Calculated properties

With HSE06, we obtain for L12 Pd3Ti (remark: without LO-TO splitting) a highest zone-center phonon frequency of 218 cm-1.

With r²SCAN, we obtain for Bi3La3LuSb3Y2 (space group No. 8) a lowest optical phonon at the zone centre (negative if imaginary) of 60.18 cm⁻¹.